A neutral Sn vacancy defect (VSn) in Ca1 Cu1 Sn1 [P31m] (27-atom cell) was studied in DFT (r2SCAN), where its mean outward shift of the defect site's first shell of neighbours equals 0.230 Å and its largest shift of a host atom equals 0.289 Å.
Within hybrid DFT (HSE06), the Ca1 In7 Ir2 (100) surface [I4/mmm] (9.1 Å film) is found to have a work function of 4.03 eV.